First-principles data

| Crystal | Symmetry | Functional | Result |
|---|---|---|---|
| Au₇InGe₂ | I4/mmm | r2SCAN meta-GGA | real part of the relative permittivity at 633 nm -15; ε″(633 nm) 12 |
| La₃Pd₂Au₄ | C2/m | r2SCAN meta-GGA | ρλ product along the least favorable axis 21.3 ×10⁻¹⁶ Ω m² |
| Mg₂CdBr₆·12H₂O | R3̄ | r2SCAN+rVV10 | elastic shear modulus 4.4 GPa; Young's modulus E 12.0 GPa; Poisson's ratio 0.36; ρ_calc 2.65 g/cm3; bulk modulus (K) 11.0 GPa; Ranganathan–Ostoja-Starzewski anisotropy index 2.1 |
| GdYbV₂O₈ | I4̄m2 | r2SCAN meta-GGA | atomic volume 13.3 Å3/atom |
| DyMo6S8 | R-3 | r2SCAN meta-GGA | elastic shear modulus 47.8 GPa; Young's modulus E 123 GPa; Poisson's ratio 0.29; ρ_calc 6.07 g/cm3; bulk modulus (K) 91.7 GPa; Ranganathan–Ostoja-Starzewski anisotropy index 1.2 |
| Hf5NbN6 | C2/m | r2SCAN meta-GGA | minimum hafnium–nitrogen bond distance d_min 2.20 Å; minimum niobium–nitrogen bond distance d_min 2.30 Å |
| La₄Ni₂InB₆ | R3̄m | r2SCAN meta-GGA | elastic shear modulus 71.3 GPa; Young's modulus E 168 GPa; Poisson's ratio 0.18; ρ_calc 6.86 g/cm3; bulk modulus (K) 85.9 GPa; Ranganathan–Ostoja-Starzewski anisotropy index 0.55 |
| Ca₃Ge₂ | P4/mbm | r2SCAN meta-GGA | average Bader charge of Ca 1.27 e; average Bader charge of Ge -1.82 e |
| Be₂Sn₂As₃P | C2 | r2SCAN meta-GGA | average Bader charge of Be 1.58 e; average Bader charge of Sn 0.85 e; average Bader charge of As -1.17 e; average Bader charge of P -1.36 e |
| low-temperature NaTiSi₂O₆ pyroxene | - | r2SCAN+U | magnitude of C_Q(Ti) 40.6 MHz; highest Ti NQR frequency 8.64 MHz |
| Au₁₄InSb | Amm2 | r2SCAN meta-GGA | atomic volume 18.4 Å3/atom |
| SrCu₃Ga₂ | Cmcm | r2SCAN meta-GGA | atomic volume 17.6 Å3/atom |